Task: estimate the GGA-PBEsol result for Mn1 Pt4 Sc1 [#216].
Answer: density of states within about 0.2 eV of the Fermi energy 0.729 states/eV per atom, spin polarization P close to the Fermi level -37.45 % and maximum local spin moment 4.086 μB

Task: estimate the r2SCAN+D3(BJ) result for TiSe3 [Cmcm] (on the lattice of TiS3).
Answer: density of states within about 0.2 eV of the Fermi energy 0.216 states/eV per atom

Task: estimate the r2SCAN+rVV10 result for Fe2WCSn [P4/mmm] (+1% biaxial strain in the (001) plane).
Answer: density of states within about 0.2 eV of the Fermi energy 0.547 states/eV per atom, spin polarization P close to the Fermi level -70.92 %, maximum local spin moment 2.243 μB, atomic orbital magnetic moment (most magnetic element) 0.083 μB, E_strained − E_unstrained 3.696 meV atom⁻¹ and mean in-plane stress σ∥ (positive = tensile) 4.426 GPa

Q: What does LDA give for Ga1 Pd1 Pt1 Zn1 [#99]?
A: The density of states within about 0.2 eV of the Fermi energy is 0.289 states/eV per atom and the mean carrier speed at the Fermi energy is 8.036 10⁵ m/s.

Q: What does r²SCAN give for HfMnPd6 [P4/mmm]?
A: The density of states within about 0.2 eV of the Fermi energy is 0.636 states/eV per atom, the spin polarization P close to the Fermi level is -4.09 %, the maximum local spin moment is 4.331 μB and the atomic orbital magnetic moment (most magnetic element) is 0.009 μB.

Q: What does MVS give for Au1 C2 Ge1 Hf4 [#187]?
A: The density of states within about 0.2 eV of the Fermi energy is 0.417 states/eV per atom.

Q: What does r²SCAN give for Nb3SnC [Cmcm]?
A: The density of states within about 0.2 eV of the Fermi energy is 0.584 states/eV per atom.

Q: What does r²SCAN give for Hf2ZrVMn2Si4 [Cm] (+2.4% uniaxial strain along [010], other dimensions held) (remark: doubtful: the average over energy may be far from the value at the Fermi level itself, and can even change the other way)?
A: The density of states within about 0.2 eV of the Fermi energy is 0.635 states/eV per atom.